Calculated properties

When Ni3Sn [Pmmn] is calculated with PBEsol, the formation energy from the elements is -0.23 eV atom⁻¹. In experiments on Ni3Sn (P63/mmc), the formation enthalpy is -97.3 kJ/mol (298 K).
We ran vdW-DF-C09 on C6H9InF3NO [P21/c] and found that its formation energy from the elements is -0.63 eV atom⁻¹.
We ran PBEsol on In2Ge5 (indium germanide) [R-3m] and found that its formation energy from the elements is 0.21 eV atom⁻¹.
We ran SOGGA11 on ordered PbS0.625Se0.375 [Cm] (Cm ordering, 42% unlike pairs) (remark: doubtful: it includes the strain energy of another functional's geometry) and found that its formation energy from the elements is -0.46 eV atom⁻¹.
When AgSnGe2Te4 [P2/m] is calculated with LDA (remark: doubtful: it includes the strain energy of another functional's geometry), the formation energy from the elements is -0.08 eV atom⁻¹.
When Mg2Zn5O7 [Imm2] (Imm2 order with 29% unlike pairs) is calculated with HSE06, the formation energy from the elements is -1.89 eV atom⁻¹.
When PbCd3Se2S2 [P1] (P1 ordering, 68% unlike pairs) is calculated with PBEsol, the formation energy from the elements is -0.51 eV atom⁻¹.
When YBi3Mo4N12 (yttrium bismuth molybdenum nitride) [C2] is calculated with vdW-DF3-opt2, the formation energy from the elements is -0.28 eV atom⁻¹.
We ran MACE-MPA-0 (machine-learned potential) on the Ti-Pb compound Ti5Pb4 [I4/mmm] and found that its formation energy from the elements is 0.09 eV atom⁻¹.
When ScAg2AsS4 [P2/m] is calculated with LDA (remark: doubtful: it includes the strain energy of another functional's geometry), the formation energy from the elements is -0.70 eV atom⁻¹.
We ran WC on BaLa2SnO6 (barium lanthanum tin oxide) [R-3] and found that its formation energy from the elements is -2.89 eV atom⁻¹.
When Mn2CuNiSe4 (manganese copper nickel selenide) [P-42m] is calculated with MACE-MPA-0 (machine-learned potential), the formation energy from the elements is -0.34 eV atom⁻¹.
When Lu2SnTe (lutetium tin telluride) [I-42d] is calculated with OFR2 (remark: doubtful: it includes the strain energy of another functional's geometry), the formation energy from the elements is -0.45 eV atom⁻¹.
We ran MS-PBEl on Pb2MgMoO6 (lead magnesium molybdenum oxide) [C2/m] (remark: doubtful: it includes the strain energy of another functional's geometry) and found that its formation energy from the elements is -1.69 eV atom⁻¹.
We ran r²SCAN on LaZr2Ge (lanthanum zirconium germanide) [Cmcm] and found that its formation energy from the elements is -0.55 eV atom⁻¹.
When the Sn-Ni compound Sn3Ni2 [P-3m1] is calculated with r²SCAN, the formation energy from the elements is 0.00 eV atom⁻¹.